Computed values

Calculations on NiTi₂ (Fm3̄m) with PBE yield a density of 5.135 g/cm³, a mean distance to the nearest neighbour of 2.531 Å, a lattice constant a of 5.846 Å and a mean distance from the Ti site to its 4 nearest neighbours of 2.531 Å.